Calculated properties

Within DFT-PBEsol, tetragonal strontium platinum gallium silicide SrPtGa2Si (I4mm) (lattice fixed to that of SrPtAl2Si) is found to have an intrinsic resistivity at 300 K of 17.9 μΩ cm.

Within DFT-PBEsol, cubic calcium aluminum niobium oxide Ca2AlNbO6 (Fm-3m) is found to have a Hill-averaged Poisson ratio of 0.257, an aggregate compressional wave velocity V_P of 8.650 km/s, a transverse wave speed c_T in a polycrystalline solid of 4.950 km/s and a Θ_D (elastic) of 731.5 K.

Within DFT-PBEsol, trigonal magnesium copper zinc silicide Mg3Cu2ZnSi2 (P3m1) (remark: without LO-TO splitting) is found to have a highest optical phonon frequency at Γ of 333 cm-1.

Within DFT-PBEsol, cubic potassium tantalum ruthenium oxide K2TaRuO6 (Fm-3m) (remark: doubtful) is found to have a mean atomic volume of 12.0 Å3/atom.

Within PET-OMat-S+D3(BJ) (machine-learned potential), cubic niobium ruthenium phosphide NbRuP (F-43m) is found to have a G_VRH of 73.29 GPa, a Hill Young's modulus E_H of 196.9 GPa, a C11 of 281.1 GPa, a C12 of 173.9 GPa, a C44 of 90.34 GPa and a Hill-averaged Poisson ratio of 0.343.

cubic magnesium indium niobium oxide Mg4InNbO8 (F-43m) was studied in DFT-PBEsol (remark: without LO-TO splitting), where its highest optical phonon frequency at Γ equals 784 cm-1.

Within PET-OMat-S (machine-learned potential), orthorhombic intermetallic BaPd2Al (Pmmn) is found to have a G_VRH of 17.50 GPa, a Hill Young's modulus E_H of 46.61 GPa, a Hill-averaged Poisson ratio of 0.332, an aggregate compressional wave velocity V_P of 3.303 km/s, a transverse wave speed c_T in a polycrystalline solid of 1.656 km/s and a Θ_D (elastic) of 190.3 K.

Within r2SCAN+D3(BJ), tetragonal barium magnesium bismuth fluoride BaMgBiF (P4/nmm) is found to have a lowest q = 0 optical phonon frequency ν_opt (minus sign if imaginary) of 61.40 cm-1, a ⟨ε_∞⟩ of 7.140 and a directionally averaged long-wavelength refractive index of 2.672.